First-principles data

| crystal | symmetry | case | theory | remark | result |
|---|---|---|---|---|---|
| transition state for inward diffusion of O at TiSi(210) with mixed Si/Ti termination | - | axes b < c < a, the most weakly bound atom of an adsorbed layer of 10.3 O atoms/nm² (10 per cell), with the others left on the surface, between its most stable site on the surface and that up to 2.15 Å deep | rev-vdW-DF2 | - | largest shift in a host atom's position caused by all oxygen atoms in the cell 1.59 Å; substrate distortion energy E_dist per cell from all oxygen atoms combined 5.80 eV |
| hydroxylated rutile SnO2(110), with 4.7 terminal OH and 4.7 bridging OH per nm² | - | ordered monolayer of the aminosilane C16H37NSi (O-H* + R-SiMe2(NMe2) → O-SiMe2R* + HNMe2, R = dodecyl) | rev-vdW-DF2 | not checked against measurements; sensitive to the slab's thickness; a small difference, which magnifies errors | incremental reaction energy per added molecule (2.33 → 3.11 nm⁻², negative if exothermic) 0.1 eV |
| amorphous multicomponent oxide with In, Ga and Zn cations in a mole ratio of 1:3:2 | - | O atom (of those within 4 Å) whose 1s level changes most at an O vacancy holding one H (charge -1; with two electrons trapped on metals) | LAK ΔSCF on r2SCAN geometries | not checked against measurements; a learned potential made the glass; without the cell's charged background, about 0.2 eV higher per unit of positive charge; some sites may ionize in a larger cell; some sites aren't minima in HSE06; some sites include a lasting rearrangement of the glass; most sites are probably less stable than at charge +1 | mean O 1s core-level binding-energy shift over the 3 sites bonded to 1 In, 1 Ga and 1 Zn (relative to the O mean in the defect-free film) -0.59 eV |
| Y,W:HfO2, orthorhombic Pbcn, 12.5% Y + 6.25% W on cation sites | - | relaxed lattice parameters and positions (zero stress), one Hf26Y4W2O64 SQS, no configurational averaging | r2SCAN+rVV10 | - | cell volume normalised by the number of cation sites 36.91 Å^3 |
| reaction Rh(Cp)* → Rh(cyclo[CCHCHCHCH])* + H* on Al/Rh-terminated RhAl(110) precovered with 2.0 Al(CH3) per nm² | - | simulation cell of 1.01 nm² in the surface plane | rev-vdW-DF2 | this method missed its lab check on clean surfaces' barriers; an adsorbed state may be short-lived | reverse activation energy relative to the separately adsorbed products 0.59 eV |
| hexagonal CdSe | P6_3mc | Mg replacing Cd at the I_2 fault, (0001) plane,, net charge 0 e | HSE06 on r2SCAN geometries (VASP) | not checked against measurements | E_seg at the site nearest the fault plane, negative for binding 0.007 eV; E_seg at the most stable site near the fault, negative for binding 0.002 eV |
| zinc-blende SiGe | F-43m | cobalt substituting for silicon (Co_{Si}), an ordered alloy, charge -2, spin 3/2, about Td symmetry, nucleus: Si with 4 Ge at 2.39 to 2.41 Å, 3.92 Å from the atom with the most spin, mean of 12 alike | HSE | - | ∫(ρ↑ − ρ↓) dV over the atom's Voronoi cell 0.016 electrons; site-projected net spin of s character (PAW sphere) 0.002 electrons; p-orbital spin population in the atom's PAW sphere 0.003 electrons; integrated d spin density inside the atomic PAW sphere 0.001 electrons |
| extra In atom at an interstitial site near the amorphous HfO2/amorphous In3GaZn2O8 interface | - | 1.0 Å into the amorphous HfO2 from interface 1, bonded to 4 O at charge +3, bonded to 1 In + 3 O at charge +1, Fermi level at the VBM of amorphous In3GaZn2O8, against tetragonal In | HISS | one site in one model; includes a wider rearrangement of the stack; a hybrid's energy for a metal is a doubtful reference; not checked against measurements | formation energy (q = +1) -2.71 eV |
| ruthenium aluminide (RuAl) | Pm-3m | defect pair of interstitial oxygen and off-center fluorine substituting for ruthenium, CsCl-type, supercell with 108 lattice sites | PBEsol on rescaled r2SCAN geometries | not checked against measurements; may include binding to the vacancy beside F; only an order of magnitude, with no vibrational entropy | log₁₀ K_eq for the pairing reaction X + Y ⇌ XY at 100 °C (dilute limit, concentrations normalized per host atom) 16.5; log₁₀ K_eq for the pairing reaction X + Y ⇌ XY at 400 °C (dilute limit, concentrations normalized per host atom) 9.4 |
| polar orthorhombic ZrO2 (space group Pca2₁) | - | in-plane cell vectors of the polar phase's (101) plane scaled by 0% biaxial strain, own orientation of lowest energy | r2SCAN+rVV10 | - | effective coordination number of zirconium 6.8; average bond distance of Zr to its bonded neighbors 2.147 Å; effective coordination number of oxygen 3.4; average bond distance of O to its bonded neighbors 2.145 Å |
| In-Ga-O in the amorphous phase (In:Ga at. ratio 1:1) | - | Ga atom (bonded to 5 O; 2.61 Å from the defect) at an O vacancy with one H 2.4 Å away (charge -1; as H on metal; the missing O was bonded to 1 In and 2 Ga; the metals nearest to the vacant site are Ga at 1.3 Å, In at 1.9 Å, Ga at 2.2 Å, Ga at 3.6 Å and In at 3.6 Å) | r²SCAN | not checked against measurements; a learned potential made the glass; metals trap two of the electrons, and in HSE06 such forms are almost never as stable as charge +1; without the cell's charged background, about 0.2 eV higher per unit of positive charge; with the core hole its sign may differ | initial-state ΔBE(Ga 1s) vs. the Ga mean in the defect-free film -0.45 eV; initial-state Ga 1s core-level binding energy shift relative to the same atom in the defect-free structure -0.60 eV |
| cubic BAs | F-43m | Mn on B's site, net spin 4 μB at charge 0 and 5 μB at charge -1 | r²SCAN | from an extrapolated curve; such barriers missed their lab check, and real ones can be far lower | classical hole capture barrier at charge -1 from the configuration coordinate diagram 0.97 eV |
| dissociative electron attachment to gas-phase TeCl(NiPr2) yielding Cl⁻ and Te(NiPr2) | - | - | PBE0-D3(BJ)//ωB97X-D3(BJ) | not checked against measurements | thermochemical onset at 0 K -0.78 eV |
| tetragonal MgZnSe2 | P-4m2 | silicon substituting for zinc (Si_{Zn}), atomically ordered alloy | r2SCAN+rVV10 with HSE06 band edges | the host's gap may be too narrow | trap level E_t − E_v (2+/0) 1.86 eV; trap depth E_c − E_t (2+/0) 1.08 eV |
| diamond cubic Si | Fd-3m | boron–tellurium defect pair (B_{Si}–Te_{Si}), charge 0, spin 1/2, about Cs symmetry, nucleus: Si with 4 Si at 2.36 Å, 5.8 Å from the atom with the most spin, mean of 2 alike | DD-PBE0 on HSE06 geometries | the cell is far too small for this state; sensitive to the k-mesh; the isotropic part lacks core polarization | Si-29 contact hyperfine constant -20.3 MHz; A_dip(²⁹Si) (A∥ = A_iso + 2A_dip) -0.28 MHz |
| extra H atom at an interstitial site near the amorphous Al2O3/amorphous Si3N4 interface | - | z = 2.3 Å into a-Si3N4 (z = 0 at interface 2), nearest bonded atoms 1 N at q = +1 and 1 Si at q = -1 | HISS | one site in one model; the same calculation in HSE06 missed its lab check | trap energy E_T − E_V for the +1/-1 transition, with respect to the a-Si3N4 valence band 2.84 eV |
| pristine (-111) facet of m-HfO2 | - | C atom (bonded to 3 H and C) of intact adsorbed Pt(MeCp)Me3, 0.76 nm⁻² coverage | r2SCAN ΔSCF on r2SCAN+rVV10 geometries | its lab check passed, but had no case like this | C 1s binding energy (referenced to the vacuum level of the adsorbate-free surface, calibrated to one measured line) 290.34 eV |
| reaction Hf(N(CH3)2)4(NH2)* → Hf(HN(CH3)2)(N(CH3)2)3(NH)* on Hf/N-terminated HfN(100) | - | - | rev-vdW-DF2 | this method puts whole depositions too far uphill | ΔE_rxn (species adsorbed separately) 0.09 eV |
| gas-phase reaction between SnCl2 and SiCl3 yielding SnCl and SiCl4 by abstraction | - | - | ωB97X-D3(BJ) | - | S(TS) − S(separated reactants) at 298 K and 1 bar on the doublet spin surface -177.2 J/(mol K); zero-point energy of the doublet transition state relative to the separated reactants 3.0 kJ mol⁻¹ |
| interstitial H in amorphous Sn-Zn oxide (Sn:Zn = 1:1) | - | charge 0, with H bonded to Zn at 1.89 Å, Sn at 1.96 Å, and 2.34 Å from the nearest O | r²SCAN | a learned potential made the glass | H Bader charge -0.18 e |
| gaseous Mn(EtCp)(OH) | - | name: (ethylcyclopentadienyl)(hydroxo)manganese | ωB97M-V//ωB97X-D3(BJ) | not checked against measurements; spin-contaminated | vertical IP 7.76 eV; adiabatic electron affinity 0.40 eV; VDE of the anion 0.71 eV |
| Co monomer on Al(111) with a quarter of the first-layer atoms replaced by Sn | - | - | r2SCAN+rVV10 | not checked against measurements; the adatom is metastable, as it's lower once it enters or rearranges the surface; it may sink or react before it hops; a lower route may have been missed; functionals disagree on its spin; the added element's arrangement is assumed | lowest-barrier direction's hop activation energy 0.804 eV; surface exchange barrier 0.616 eV |
| Ge (Fd-3m) with Cd on 0.781% of the Ge sites (3.4×10²⁰ cm⁻³) | - | periodic array of neutral dopants, at the undoped r2SCAN lattice, no spin-orbit coupling, conduction band edge taken at L | r²SCAN | not checked against measurements | height of the zone-center valley above the bottom of the conduction band in the pure host -0.062 eV; doping-induced shift of the Γ valley relative to the conduction band edge 0.001 eV; Δ-valley energy at 0.81 Γ–X relative to the CBM (undoped) 0.346 eV; doping-induced change in the Δ-valley energy (k = 0.81 ΓX) relative to the conduction band edge 0.000 eV |
| H interstitial near the amorphous Al2O3/monolayer MoS2 interface | - | 0.1 Å into the monolayer MoS2 from interface 2, bonded to 1 O at charge +1, bonded to 1 Al at charge -1, Fermi level at the VBM of monolayer MoS2, against H2 molecules | HSE06+D3(BJ) | one site in one model; includes a wider rearrangement of the stack; not converged with the cell's size; not checked against measurements | formation energy (q = 0) 0.46 eV |
| WSe2 | - | struck Se lattice atom, 2H stacking, PKA with 3 bonded W, 150-atom cell, 0 K, lattice from r2SCAN+rVV10, launched along [0.8 -1 0.2 -0.14] (60° from a bonded neighbour), path 1.5 Å from the Se atom 3.0 Å in front, one trajectory with 15.7 eV recoil energy | r²SCAN | not checked against measurements | stored energy of the relaxed damage 6.76 eV |
| a single Mn adatom at an A step (with a square microfacet) of Mg(0001) | - | - | GGA-PBEsol | the adatom is metastable, as it's lower once it enters or rearranges the surface | step-foot site energy referenced to the terrace -0.892 eV |
| amorphous SiO2 surface with 4.1 OH groups per nm² | - | band of the torsion of OH bonded to Si (one mode per cell) at the reacting site before the step O-H* + SiMe3(NEt2) → O-SiMe2(NEt2)* + CH4, lateral cell size 1.5 nm² | r2SCAN+rVV10 | such values missed their lab check in r2SCAN+rVV10; one small patch, and a learned potential made the glass; less sure, as it couples to atoms that were held | harmonic frequency 504 1/cm; vibrational wavenumber in the harmonic approximation with hydrogen exchanged for deuterium 365 1/cm |
| α-SnO | P4/nmm | sodium substituting for tin (Na_{Sn}), charge -1, atom: Sn with 4 O at 2.16 to 2.28 Å, 3.4 Å from the defect | r²SCAN | - | Sn Bader charge q (ground state) 1.32 e; shift in the QTAIM atomic charge of Sn from its value in the defect-free crystal 0.00 e |
| Li on Zr's site in amorphous Cu50Zr50 | - | mean over sites | r²SCAN | this method missed its lab check; a learned potential made the glass; only 1 site gave a value; sites were chosen for an easy hop of the host's atom | ΔQ relative to Zr self-diffusion (ΔE_m − E_b, vacancy mechanism, E_b > 0 for attraction) 0.04 eV |
| Ce-doped m-ZrO2 (P21/c), 12.5 cat% Ce | - | coherent with the (001) plane of the polar phase at +2% biaxial strain, in its own most stable orientation, one SQS supercell (Zr28Ce4O64) | HSE06 on r2SCAN+rVV10 geometries | not checked against measurements | offset of the highest occupied level from that of the polar Pca2_1 film, aligned at the anions -0.01 eV; CBO with respect to the polar Pca21 film, aligned at the anions 0.20 eV |
| parallel bilayer of CdI2-type ZnCl2 on GaS midway between AbbA BcA and AbbA CaB stacking | - | stacking sequence read from the bottom up, capital letters denote anions, lattice-matched by strain | optB86b-vdW | not checked against measurements | E_rel vs. AbbA BcA stacking 11.43 meV per unit cell; interlayer separation measured between the facing planes of atoms 3.217 Å; electrostatic potential offset between vacuum plateaus (top minus bottom) 71.9 mV |
| amorphous multicomponent oxide with In, Ga and Zn cations in a mole ratio of 2:1:3 | - | O atom (bonded to 2 In and 2 Zn; to 1 In and 3 Zn without the defect; 3.52 Å from the defect) at an O vacancy holding two H (charge +2; as one H on metal and a hydroxyl; the missing O was bonded to 1 Ga and 3 Zn; nearest metals Zn at 1.9 Å, Zn at 2.0 Å, Zn at 2.3 Å, Ga at 3.1 Å and Zn at 3.4 Å) | r²SCAN | such values missed their lab check; a learned potential made the glass | nuclear quadrupole coupling constant C_Q of ¹⁷O 2.01 MHz; quadrupole asymmetry parameter η 0.46 |